DFT results

- amorphous InGaZnO4 of low density (5.53 g/cm³), O atom (bonded to 1 In, 1 Ga and 1 Zn; 3.03 Å from the defect) at an O vacancy holding two H (charge 0; as two H on metals; the missing O was bonded to 1 In, 1 Ga and 1 Zn; nearest metals Zn at 2.6 Å, In at 2.6 Å, Ga at 2.7 Å, Zn at 2.9 Å and Zn at 3.2 Å): DFT (r2SCAN) (remark: such values missed their lab check; a learned potential made the glass) C_Q(¹⁷O) 5.25 MHz, quadrupolar asymmetry parameter η$_{Q}$ 0.55